Computed values

- C<sub>2</sub>H<sub>6</sub>AlBr<sub>3</sub>Te [Pbcm, #57]: r2SCAN+rVV10 shifted to the HSE06 gap n<sub>∞</sub> 1.82, electronic contribution to the dielectric constant 3.30, 589 nm refractive index 1.86, long-wavelength Δn 0.048, optical birefringence at 589 nm 0.047, Abbe's number 29